{"formula": "amorphous In-Ga-Zn oxide (In:Ga:Zn = 2:1:1)", "case": "O atom (bonded to 1 In, 1 Ga and 1 Zn; 3.36 Å from the defect) at an O vacancy (charge 0; the missing O was bonded to 1 Ga and 2 Zn; nearest metals Ga at 1.6 Å, Zn at 1.6 Å, Zn at 2.8 Å, Zn at 3.0 Å and Zn at 3.3 Å)", "xc": "HSE06 on r2SCAN geometries", "remark": "such values missed their lab check; a learned potential made the glass", "C_Q(¹⁷O) [MHz]": -3.76}
{"formula": "NiAl intermetallic", "sg": "Pm-3m, cubic", "case": "F_i", "xc": "LAK + defect scattering theory", "remark": "not checked against measurements", "dρ_0/dc (c → 0) [μΩ cm per at.%]": 9.01}
{"formula": "hafnon (HfSiO4)", "case": "P_Si, each chemical potential set to the energy per atom of the pure element", "xc": "rev-vdW-DF2 with HSE06 band edges", "remark": "not checked against measurements", "defect formation energy with E_F halfway between the VBM and CBM [eV]": 2.05, "lowest-formation-energy charge state at midgap [e]": 1}
{"formula": "Al_6/MgO(100) (clean surface)", "case": "without surface reaction", "xc": "r2SCAN+rVV10", "remark": "this method missed its lab check", "energy of the heaped or upright form less the flat-lying form [eV]": 0.01}
{"formula": "Ti_Pd defect 3.9 Å below the Pd(100) surface", "xc": "rev-vdW-DF2", "vertical offset of Ti above the highest atoms of the clean substrate [Å]": -3.87, "deviation of the titanium atom from the regular lattice position [Å]": 0.01, "minimum Ti–Pd interatomic distance [Å]": 2.71, "net charge on titanium (Bader partitioning) [e]": 1.47, "maximum atomic displacement d_max in the host [Å]": 0.05}
{"formula": "clean TiN(100)", "case": "reaction MoO2Cl* → MoO2* + Cl* (further dissociation; following MoO2Cl2 → MoO2Cl* + Cl*; the grafted Mo is bonded to one N and one Ti of the surface), 1.16 nm² simulation cell", "xc": "transition-state theory on rev-vdW-DF2//r2SCAN+rVV10", "remark": "not checked against measurements; other bonds change too", "log10[k(100 °C)/s⁻¹]": -2.3, "log10[k(200 °C)/s⁻¹]": 0.9, "log10[k(300 °C)/s⁻¹]": 3.0, "log10[k(400 °C)/s⁻¹]": 4.5}
{"formula": "Si-I", "case": "Ca_i, N↑ − N↓ equivalent to 0 μB at q = +2 and 1 μB at q = +1", "xc": "HSE06 + one-dimensional multiphonon theory", "remark": "from an extrapolated curve; other routes probably dominate; such values missed their lab check badly, and real capture can be far faster", "σ_n(T = 300 K) for direct multiphonon capture of an electron at a defect of charge +2 [cm²]": 6.8e-17, "σ_n(T = 150 K) for direct multiphonon capture of an electron at a defect of charge +2 [cm²]": 2.7e-17, "σ_n(T = 450 K) for direct multiphonon capture of an electron at a defect of charge +2 [cm²]": 1.8e-16, "electron trapping coefficient at 300 K via direct multiphonon emission, trap charge state +2 prior to capture [cm³/s]": 1.4e-09, "E_a of the electron capture cross section around 300 K, defect initially in charge state +2 [eV]": 0.05}
{"formula": "intergranular diffusion of Cu in fcc Al along the (321)[-111] symmetric tilt CSL boundary (Σ7)", "xc": "DFT-r2SCAN", "remark": "this method missed its lab check", "E_segr vs the solute in its ground-state site in bulk Al (<0 = bound) [eV]": -0.44}
{"formula": "wurtzite GaN alloyed with Dy at 16.7% of the cation sites", "case": "zero stress, one Ga40Dy8N48 special quasirandom structure (SQS)", "xc": "DFT-PBEsol", "remark": "not checked against measurements", "clamped static relative permittivity perpendicular to the c axis": 11.14, "clamped static relative permittivity along the c axis": 13.07}
{"formula": "C on O's site with added F near the interface of amorphous Al2O3 on amorphous InGaZnO4", "case": "6.3 Å into the amorphous InGaZnO4 from interface 2", "xc": "DFT-HSE06", "remark": "one site in one model; includes a wider rearrangement of the stack; this method missed its lab check", "thermodynamic transition level ε(+4/+3) relative to the valence band maximum of amorphous InGaZnO4 [eV]": 1.44}
{"formula": "gas-phase reaction Bi(iPr)Cl2 → BiCl2 + iPr", "xc": "a collision-limit estimate on ωB97M-V//PBE0-D3(BJ)", "remark": "not checked against measurements", "log10 of the upper-bound first-order rate constant (s⁻¹) in the high-pressure limit at 200 °C": -1.2, "log10 of the upper-bound first-order rate constant (s⁻¹) in the high-pressure limit at 300 °C": 2.4, "log10 of the upper-bound first-order rate constant (s⁻¹) in the high-pressure limit at 400 °C": 5.0}
{"formula": "wurtzite ZnO(0001), hydroxylated (5.6 bridging OH nm⁻²), after HCl uptake of 0.9 nm⁻²", "case": "removal of one surface atom as H2O(g), in-plane supercell area: 1.08 nm2", "xc": "RPBE//r2SCAN+rVV10", "remark": "not checked against measurements; a rebuilt layer, which a real surface needn't reach; an upper bound; the polar slab has an unscreened field", "ΔE_removal at the most favorable site found, with any ligands drawn from the surface [eV]": 0.83}
{"formula": "COOH adspecies on the Al termination of CuAl2(001) (theta phase)", "xc": "rev-vdW-DF2", "remark": "this method missed its lab check", "formation energy relative to H2O(g), CH4(g) and H2(g) [eV]": 1.13}
{"formula": "beta-Ga2O3", "sg": "C2/m, monoclinic", "case": "Ga_i-S_O complex, charge +1, on the Ga site with 6 O at 1.94 to 2.08 Å and the O site with 3 Ga at 1.84 to 1.94 Å, atom: S with 4 Ga at 2.25 to 2.31 Å and 3 O at 2.85 to 2.90 Å, part of the defect", "xc": "PBEsol ΔSCF on r2SCAN geometries", "remark": "such values missed their lab check, which had only other elements", "ΔE_B(S 2p) relative to S_O (q = 0) [eV]": 0.69}
{"formula": "an isolated pair of neutral Re and Bi atoms", "case": "lowest electronic state found, spin-unrestricted", "xc": "scalar-relativistic CCSD(T)", "remark": "less sure, as one determinant describes the pair poorly; unlike r2SCAN's", "number of spin-up minus spin-down electrons with the atoms 0.45 Å apart": 2}
{"formula": "a free-standing (100) film of 8 cation layers cut from tetragonal (P42/nmc) ZrO2", "case": "indexed on a 3.6 × 3.6 × 5.2 Å cell, with 1 NH3 taken up on each face per 37 Å² cell", "xc": "r2SCAN+rVV10", "remark": "not checked against measurements; it may have no barrier to the lower form; sensitive to the arrangement of H; only metastable", "abs(E_vac(top face) − E_vac(bottom face)) [eV]": 0.94}
{"formula": "gas-phase reaction WMeCl5 → WCl5 + Me", "xc": "a collision-limit estimate on r2SCAN-D4//PBE0-D3(BJ)", "remark": "not checked against measurements; spin-orbit coupling is treated only roughly", "log10 of the upper-bound first-order rate constant (s⁻¹) in the high-pressure limit at 200 °C": 7.2, "log10 of the upper-bound first-order rate constant (s⁻¹) in the high-pressure limit at 300 °C": 9.0, "log10 of the upper-bound first-order rate constant (s⁻¹) in the high-pressure limit at 400 °C": 10.3}
{"formula": "4H-SiC", "sg": "P63mc, hexagonal", "case": "Fe_i, total magnetic moment 2 μB for q = +2 and 3 μB for q = +1, metastable configuration at q = +2", "xc": "HSE06 + one-dimensional multiphonon theory", "remark": "a lower electronic state was found; such values missed their lab check badly, and real capture can be far faster", "direct multiphonon-emission cross section for valence-band hole capture at 300 K, q = +1 [cm²]": 6e-18, "direct multiphonon-emission cross section for valence-band hole capture at 150 K, q = +1 [cm²]": 1.1e-18, "direct multiphonon-emission cross section for valence-band hole capture at 450 K, q = +1 [cm²]": 1.2e-17, "hole capture coefficient C_p at 300 K by direct multiphonon capture, initial charge state +1 [cm³/s]": 5.5e-11, "E_a of the hole-capture cross-section σ_p(T) around 300 K (initial charge state q = +1) [eV]": 0.05}
{"formula": "amorphous In-Ga-Zn-O (In:Ga:Zn = 2:1:3)", "case": "Zn atom (with a share of the trapped electrons; neighbours O at 1.94 and 2.10 Å; nearest metal Zn at 2.59 Å; 2.65 Å from the defect) at interstitial H (charge -1; as a hydroxyl; nearest metals Zn at 2.5 Å, Zn at 2.6 Å, In at 2.7 Å, In at 2.9 Å and Zn at 2.9 Å)", "xc": "r2SCAN ΔSCF", "remark": "not checked against measurements; a learned potential made the glass; it may ionize in a larger cell; metals trap two of the electrons, and in HSE06 such forms are almost never as stable as charge +1; without the cell's charged background, about 0.2 eV higher per unit of positive charge", "ΔE_B(Zn 2p) with respect to the pristine-film Zn average [eV]": -0.13}
{"formula": "a-InGaZnO4 (low density, 4.75 g/cc)", "case": "O atom (bonded to 1 In and 2 Zn; 3.89 Å from the defect) at an O vacancy (charge +2; the missing O was bonded to 1 In, 1 Ga and 1 Zn; nearest metals Zn at 2.0 Å, In at 2.3 Å, Ga at 2.9 Å, Zn at 3.2 Å and Ga at 3.3 Å)", "xc": "DFT-r2SCAN", "remark": "not checked against measurements; a learned potential made the glass; without the cell's charged background, about 0.2 eV higher per unit of positive charge; with the core hole its sign may differ", "initial-state O 1s binding energy relative to the average for oxygen in the defect-free film [eV]": -0.24, "ΔE_B(O 1s, initial state) with respect to the same site in the defect-free cell [eV]": 0.13}
{"formula": "indium gallium oxide (amorphous, 1 In per 1 Ga)", "case": "O atom (bonded to 4 In; 3.76 Å from the defect) at an O vacancy (charge +2; the missing O was bonded to 2 In and 1 Ga; nearest metals Ga at 2.5 Å, In at 2.5 Å, In at 2.6 Å, Ga at 2.7 Å and In at 3.4 Å)", "xc": "HSE06 on r2SCAN geometries", "remark": "such values missed their lab check; a learned potential made the glass", "C_Q(¹⁷O) [MHz]": 2.92}
{"formula": "F atom elimination from SeHF upon gas-phase electron capture to leave the SeH⁻ anion", "xc": "PBE0-D3(BJ)//ωB97X-D3(BJ)", "remark": "not checked against measurements", "minimum energy thermochemically required for the reaction at 0 K [eV]": 1.11}
{"formula": "surface reaction Mo(OH)(ads) → MoO(ads) + H(ads) on the Mo/N-terminated (001) plane of β-Mo2N", "xc": "r2SCAN+rVV10//rev-vdW-DF2", "remark": "this method puts whole depositions too far uphill", "reaction energy for separately adsorbed reactants and products [eV]": -0.37}
{"formula": "splitting of chemisorbed CH3CH into adsorbed CH2CH and a hydrogen adatom on Si-terminated Mo5Si3(110)", "xc": "harmonic transition-state theory on optB88-vdW//rev-vdW-DF2", "remark": "the same calculation in rev-vdW-DF2 missed its lab check on barriers", "log10(k_f/s⁻¹) at 200 °C": 3.7, "log10(k_f/s⁻¹) at 300 °C": 5.2, "log10(k_f/s⁻¹) at 400 °C": 6.3, "log10 of the backward rate constant in site⁻¹ s⁻¹ at 300 °C and unit coverages": 4.0}